First-principles data

r2SCAN meta-GGA run on Mn₃Fe₂Co intermetallic (No. 6) finished: density of states within about 0.2 eV of the Fermi energy = 0.575 states/eV per atom, near-E_F spin polarization = -47.16 %, largest atomic spin magnetic moment = 3.550 μB
r2SCAN-L run on Ti₂CoN₂ (titanium cobalt nitride) (No. 139) finished: density of states within about 0.2 eV of the Fermi energy = 0.300 states/eV per atom, near-E_F spin polarization = 60.26 %